the decomposition of chemisorbed or physisorbed AlH(CH3)Cl to surface-bound AlH(CH3) and Cl on Al/Ir-terminated IrAl(110) was studied in harmonic transition-state theory on r2SCAN+rVV10//rev-vdW-DF2 (remark: the same calculation in rev-vdW-DF2 missed its lab check on barriers), where its log10 of the reactive uptake coefficient per gas-surface collision at T = 300 °C equals 0.0.

the reaction Al(CH3)3* → Al(CH3)2* + CH3* on Al/Ni-terminated NiAl(110) precovered with 4.3 CO per nm² (in-plane cell area 0.94 nm²) was studied in harmonic transition-state theory on RPBE//rev-vdW-DF2 (remark: may be too fast, as any rise to the separated fragments isn't counted), where its log10 of the reactive sticking coefficient at 300 °C, neglecting site blocking by the layer equals -11.1.

HBr* → Br* + H* on Br-precovered Mo(110) (6.2 Br atoms/nm²) (in-plane cell area 1.12 nm²) was studied in harmonic transition-state theory on RPBE//rev-vdW-DF2 (remark: any barrier to entering the layer is left out; the saddle is mainly another motion than the bond's breaking), where its log10 of the reactive sticking coefficient at 300 °C, neglecting site blocking by the layer equals -4.1.

the reaction Ru(PhEt)(chd)* → Ru(cyclo[CH2CHCHCHCHCH])(PhEt)* + H* on Ru(0001) precovered with 7.5 O per nm² (1.59 nm² cell, PhEt: ethylbenzene, chd: 1,3-cyclohexadiene) was studied in harmonic transition-state theory on rev-vdW-DF2 (remark: this method missed its lab check on clean surfaces' barriers; any barrier to entering the layer is left out; may be too fast, as any rise to the separated fragments isn't counted), where its log10 of the reactive sticking coefficient at 300 °C, neglecting site blocking by the layer equals 0.0.

SiBr3N(CH3)2* dissociation to N(CH3)2* and SiBr3* on the silicon-terminated hexagonal MoSi2(10-11) surface was studied in harmonic transition-state theory on RPBE//rev-vdW-DF2 (remark: a lower path, on which other bonds change too, may exist), where its log10 of the reactive uptake coefficient per gas-surface collision at T = 300 °C equals -23.1.

the reaction CH3CHCH2* → CH2CHCH2* + H* on Rh(111) precovered with 9.9 CO per nm² (1.01 nm² cell) was studied in harmonic transition-state theory on RPBE//rev-vdW-DF2 (remark: any barrier to entering the layer is left out), where its log10 of the reactive sticking coefficient at 300 °C, neglecting site blocking by the layer equals -23.6.

Within harmonic transition-state theory on r2SCAN+rVV10//rev-vdW-DF2, the reaction Cu(P(CH3)3)(acac)* → Cu(acac)* + P(CH3)3* on Al-terminated θ-CuAl2(001) (acac: acetylacetonate) (remark: the same calculation in rev-vdW-DF2 missed its lab check on barriers; the barrier may be far too high, as the path may not begin at the reactant's lowest pose) is found to have a log10 of the reactive uptake coefficient per gas-surface collision at T = 300 °C of 0.0.

Within harmonic transition-state theory on r2SCAN+rVV10//rev-vdW-DF2, the reaction SiH2Cl2* → SiH2Cl* + Cl* on Si-terminated CoSi2(111) precovered with 6.3 CH2CHCH2 per nm² (in-plane cell area 1.12 nm²) (remark: the same calculation in rev-vdW-DF2 missed its lab check on clean surfaces' barriers; the layer rearranges into a higher form than its reference, and a lower one may exist; the search may have missed a lower arrangement of the layer; only an estimate, as no saddle converged) is found to have a log10 of the reactive sticking coefficient at 300 °C, neglecting site blocking by the layer of -66.9.